First-principles data

Calculations on a Ga atom (bonded to 4 O; 3.98 Å from the defect) at an O vacancy holding one H (charge -1; as H on metal; the missing O was bonded to 2 In and 1 Ga; nearest metals Ga at 2.1 Å, Ga at 2.3 Å, In at 2.6 Å, In at 2.8 Å and In at 3.5 Å) in a-InGaZnO4 with r2SCAN (remark: not checked against measurements; a learned potential made the glass; it may ionize in a larger cell; metals trap two of the electrons, and in HSE06 such forms are almost never as stable as charge +1; without the cell's charged background, about 0.2 eV higher per unit of positive charge; with the core hole its sign may differ) yield an initial-state ΔBE(Ga 1s) vs. the Ga mean in the defect-free film of -0.08 eV and an initial-state Ga 1s core-level binding energy shift relative to the same atom in the defect-free structure of 0.10 eV.